Simulation summary

tetragonal molybdenum disilicide (No. 139), free-standing 0.59 nm thick (101) film, 6 atomic layers thick, terminated on each side by Si 0.99 Å above the next Mo plane before relaxation, ordered top-side Cl adsorption at 7.4×10¹⁴ atoms/cm², [010] transport at 300 K, resolved by projection onto atom-centered spheres by r2SCAN (remark: the adsorbed atoms are so close that they probably repel and overlap) => G_layer/G_total (ballistic, layer 6 from the top, Si) 10.7 %
Cu (Fm-3m), free-standing 0.83 nm thick (111) film, 4 atomic layers, 300 K, current along [10-1], by projection on atomic spheres by r2SCAN => ballistic conductance projected onto layer 1 from the top, normalized to the total 25.9 %, ballistic conductance projected onto layer 2 from the top, normalized to the total 24.1 %
cubic ruthenium aluminide (No. 221), free-standing 0.98 nm diameter [110] nanowire, 24-atom Al12Ru12 repeat unit, axial transport at 300 K, atomic-sphere projection by r2SCAN (remark: magnetic here, unlike the bulk, perhaps spuriously) => ballistic conductance fraction at undercoordinated sites 91.0 %
cubic cobalt disilicide (No. 225), free-standing 1.64 nm diameter [100] nanowire, 90-atom Co30Si60 repeat unit, axial transport at 300 K, atomic-sphere projection by r2SCAN (remark: partly reconstructed from the ideal cut; the k-mesh may miscount a channel) => ballistic conductance fraction at undercoordinated sites 50.0 %
tetragonal niobium arsenide (No. 109), free-standing 1.18 nm thick (001) film, thickness: 8 atomic layers, faces: nonequivalent, top termination: Nb, top-face adsorbate: F (ordered, 8.3 atoms/nm²), T: 300 K, current: in-plane <100> axis of lower conductance, projection: atomic spheres by r2SCAN => G_layer/G_total (ballistic, layer 6 from the top, As) 2.8 %, G_layer/G_total (ballistic, layer 7 from the top, Nb) 17.9 %, G_layer/G_total (ballistic, layer 8 from the top, As) 16.7 %
cubic nickel monoaluminide (No. 221), free-standing 0.74 nm thick (111) film, 9 atomic layers thick, Al-terminated top and bottom, top side covered with 7.1 ordered N adatoms per nm², current in the [10-1] direction at 300 K, site-projected within atomic spheres by r2SCAN => G_layer/G_total (ballistic, layer 6 from the top, Ni) 25.5 %, G_layer/G_total (ballistic, layer 7 from the top, Al) 2.7 %, G_layer/G_total (ballistic, layer 8 from the top, Ni) 19.9 %, G_layer/G_total (ballistic, layer 9 from the top, Al) 3.7 %
cubic rhodium aluminide (No. 221), free-standing 3.01 nm thick (111) film, 35 atomic layers thick, Al-terminated top and bottom, current in the [10-1] direction at 300 K, site-projected within atomic spheres by r2SCAN => G_layer/G_total (ballistic, layer 13 from the top, Al) 0.4 %, G_layer/G_total (ballistic, layer 14 from the top, Rh) 5.3 %, G_layer/G_total (ballistic, layer 15 from the top, Al) 0.4 %, G_layer/G_total (ballistic, layer 16 from the top, Rh) 5.3 %, G_layer/G_total (ballistic, layer 17 from the top, Al) 0.4 %, G_layer/G_total (ballistic, layer 18 from the top, Rh) 5.3 %